Computed values

Y2NiZnSi2 [Pmm2] was studied in HISS, where its electronic DOS in a window of about ±0.2 eV centered on the Fermi energy equals 0.374 states/eV per atom.
Within SCAN+rVV10, Mg5Pd [P-62m, no. 189] is found to have an electronic DOS in a window of about ±0.2 eV centered on the Fermi energy of 0.364 states/eV per atom.
AlRuW [P3112, no. 151] (on the lattice of WCuAl) was studied in r2SCAN+D3(BJ)+SOC, where its electronic DOS in a window of about ±0.2 eV centered on the Fermi energy equals 0.628 states/eV per atom.
Within mBEEF, Ca2Rh3As [R-3m] (-1% biaxial strain in the (0001) plane) is found to have an electronic DOS in a window of about ±0.2 eV centered on the Fermi energy of 0.467 states/eV per atom, an E_strain of 2.820 meV atom⁻¹ and a ⟨σ_∥⟩ (tension positive) of -2.345 GPa.
HfTiGaC [P-3m1] was studied in revTPSS, where its electronic DOS in a window of about ±0.2 eV centered on the Fermi energy equals 0.327 states/eV per atom.
NTi3 [R-3c, no. 167] was studied in WC, where its electronic DOS in a window of about ±0.2 eV centered on the Fermi energy equals 0.813 states/eV per atom.
Within BEEF-vdW, B2 InRh (-3% biaxial strain in the (001) plane) is found to have an electronic DOS in a window of about ±0.2 eV centered on the Fermi energy of 0.342 states/eV per atom, a mean Fermi velocity ⟨v_F⟩ of 6.709 10⁵ m/s and a ⟨σ_∥⟩ (tension positive) of -1.045 GPa.
CdInLaY [F-43m, no. 216] was studied in PBEsol, where its electronic DOS in a window of about ±0.2 eV centered on the Fermi energy equals 0.952 states/eV per atom, its mean Fermi velocity ⟨v_F⟩ equals 2.512 10⁵ m/s, its arithmetic mean of the Voigt and Reuss shear moduli equals 26.50 GPa, its aggregate Young's modulus Y (VRH) equals 69.06 GPa, its elastic constant C11 equals 74.62 GPa and its elastic constant C12 equals 50.29 GPa.
MoReS4 [Amm2, no. 38] was studied in rVV10, where its electronic DOS in a window of about ±0.2 eV centered on the Fermi energy equals 0.550 states/eV per atom.
Within vdW-DF-cx, AuLi [P213, no. 198] is found to have an electronic DOS in a window of about ±0.2 eV centered on the Fermi energy of 0.231 states/eV per atom.
Cu2IrAg [Pmmm] (on the lattice of Ru2IrAg) was studied in WC, where its electronic DOS in a window of about ±0.2 eV centered on the Fermi energy equals 0.885 states/eV per atom and its mean Fermi velocity ⟨v_F⟩ equals 3.528 10⁵ m/s.
Within vdW-DF-cx, BaLaO6Ti2 [P4/mmm, no. 123] is found to have an electronic DOS in a window of about ±0.2 eV centered on the Fermi energy of 0.265 states/eV per atom.